DFT results

reaction (CH3)2NNH2* → N(CH3)2* + NH2* on Rh(111) precovered with 1.9 (MeCp) per nm², lateral cell area: 1.57 nm² by harmonic transition-state theory on r2SCAN+rVV10//rev-vdW-DF2 (remark: the same calculation in rev-vdW-DF2 missed its lab check on clean surfaces' barriers; the slab's lower magnetic state isn't used; may be too fast, as any rise to the separated fragments isn't counted) => 200 °C forward rate constant, log10(k/s⁻¹) 8.9, 300 °C forward rate constant, log10(k/s⁻¹) 9.5, 400 °C forward rate constant, log10(k/s⁻¹) 10.0
ordered Mg0.5Zn0.5O (space group Pmc2_1, No. 26), C_O center, ordered alloy structure, 2a position with a local environment of 2 Mg and 2 Zn, site–neighbour distances averaging 1.98 Å by r2SCAN with HSE06 band edges => zero-phonon transition energy for electron capture by the q = +1 defect 2.01 eV, Franck-Condon shift d_FC for capture of an electron by a center of charge +1 0.77 eV, average phonon energy for electron capture in charge state +1 55 meV, Huang–Rhys factor (lower bound) for electron capture in the +1 charge state 14.0, classical electron capture barrier ΔE_b (initial charge +1) 0.50 eV, PL FWHM (300 K, electron capture, initial charge +1) 0.55 eV
amorphous In-Ga-Zn-O (In:Ga:Zn = 2:1:1), O atom (neighbours Ga at 1.90 Å (which has 5 O), In at 2.05 Å (6 O), In at 2.07 Å (6 O)), quenched sample no. 8, free of defects, convolved with a 1 eV broadening function, energies calibrated on the observed peak of ZnO by LAK with a full core hole on r2SCAN geometries (remark: not checked against measurements; a learned potential made the glass) => oxygen K-edge photoabsorption cross section at peak 1 of 2 0.77 Mb, X-ray absorption cross-section σ at the 2nd of 2 O K-edge peaks 0.98 Mb
SiO2 on Si(001), O atom (bonded to 2 Si at 1.61 to 1.64 Å with an angle of 134°; 3.1 Å from the defect's centre; 0.3 Å into the amorphous SiO2 from the interface) at a Si dangling bond (backed by three O) with added OH (charge 0; 2.6 Å into the amorphous SiO2 from the interface) in a stack by hybrid DFT (HSE06) (remark: one small model of the interface) => q_IAO(O) in the ground state -0.92 e